Within PBE+D3(BJ), ScSb3Se3Te3 (Cm, #8) is found to have a ΔHf of -0.42 eV per atom.
Ge4SSe2Te (Pmm2, #25) was studied in MACE-MPA-0 (machine-learned potential), where its ΔHf equals -0.17 eV per atom.
Ge3Sn (Fm-3m, #225) was studied in DFT-PBEsol, where its ΔHf equals 0.24 eV per atom.
TaP (I41md, #109) was studied in PET-OMat-S (machine-learned potential), where its ΔHf equals -0.92 eV per atom.
HfWO5 (Pmn21) was studied in RPBE (remark: doubtful: it includes the strain energy of another functional's geometry), where its ΔHf equals -2.45 eV per atom.
PbZnSiSe4 (I-4, #82) was studied in DFT-PBEsol, where its ΔHf equals -0.39 eV per atom.
Be12Ni (I4/mmm, #139) was studied in PET-OMat-S (machine-learned potential), where its ΔHf equals -0.04 eV per atom.
Within DFT-PBEsol, Cd3STe2 (I4/mmm) is found to have a ΔHf of -0.30 eV per atom.
Within MS2, zinc-blende HgSe (remark: doubtful: it includes the strain energy of another functional's geometry) is found to have a ΔHf of -0.18 eV per atom. As measured, HgSe (F-43m) has a formation enthalpy of -58 kJ/mol (α, 298 K, average of high-temperature measurements, third law vapour pressure).
Al2GaN2As (P3m1) was studied in DFT-r2SCAN (remark: doubtful: it includes the strain energy of another functional's geometry), where its ΔHf equals -0.70 eV per atom.
Within PET-OMat-S (machine-learned potential), InBSb2 (P3m1, #156) is found to have a ΔHf of 0.42 eV per atom.
wurtzite ZnS (P63mc, #186) was studied in MACE-MPA-0 (machine-learned potential), where its ΔHf equals -0.81 eV per atom. In experiments on ZnS (phase not stated), the formation enthalpy is -206 kJ/mol (298 K).
CaCdO2 (P4/mmm) was studied in MACE-MPA-0 (machine-learned potential), where its ΔHf equals -2.14 eV per atom.
Sc2InAlN4 (I-4m2, #119) was studied in DFT-PBEsol, where its ΔHf equals -1.21 eV per atom.
Ni2PAs (C2/m, #12) was studied in DFT-PBEsol, where its ΔHf equals -0.42 eV per atom.
IrPt5GeSi5 (Pm) was studied in DFT-PBEsol (remark: doubtful: it includes the strain energy of another functional's geometry), where its ΔHf equals -0.64 eV per atom.